Simulation summary

Q: What does r2SCAN+rVV10 with HSE06 band edges give for Pnma gadolinium scandate (001) on F-43m boron arsenide (110) (remark: 4f levels left out)?
A: The ΔEv (GdScO3 relative to BAs) is -4.53 eV and the ΔEc (GdScO3 relative to BAs) is 0.00 eV.

Q: What does r2SCAN+rVV10 with HSE06 band edges give for I-42d ZnGeP2(110) on Pm-3m PbTiO3(110)?
A: The ΔEv (ZnGeP2 relative to PbTiO3) is 1.84 eV and the ΔEc (ZnGeP2 relative to PbTiO3) is 1.01 eV.

Task: estimate the r2SCAN+rVV10 with HSE06 band edges result for F-43m CdTe(100) on R-3m AgScO2(01-12).
Answer: ΔEv (CdTe relative to AgScO2) 1.48 eV and ΔEc (CdTe relative to AgScO2) -0.75 eV

Task: estimate the r2SCAN+rVV10 with HSE06 band edges result for Pm-3m RbCaF3(110) on F-43m BP(110).
Answer: ΔEv (RbCaF3 relative to BP) -5.81 eV and ΔEc (RbCaF3 relative to BP) 0.96 eV

Q: What does r2SCAN+rVV10 with HSE06 band edges give for F-43m aluminum antimonide (111)B on R-3c gallium oxide (0001)?
A: The ΔEv (AlSb relative to Ga2O3) is 3.84 eV and the ΔEc (AlSb relative to Ga2O3) is 0.76 eV.

Task: estimate the r2SCAN+rVV10 with HSE06 band edges result for Pca21 zirconia(100) on I4/mmm Ba4Sb2O(001).
Answer: ΔEv (ZrO2 relative to Ba4Sb2O) -3.85 eV and ΔEc (ZrO2 relative to Ba4Sb2O) 0.70 eV

Q: What does r2SCAN+rVV10 with HSE06 band edges give for Pbam Bi2Al4O9(010) on F-43m ScPdSb(110)?
A: The ΔEv (Bi2Al4O9 relative to ScPdSb) is -2.54 eV and the ΔEc (Bi2Al4O9 relative to ScPdSb) is 0.92 eV.

Q: What does r2SCAN+rVV10 with HSE06 band edges give for P63mc zinc oxide (10-10) on P63/mmc gallium(II) sulfide (0001)?
A: The ΔEv (ZnO relative to GaS) is -0.70 eV and the ΔEc (ZnO relative to GaS) is -0.46 eV.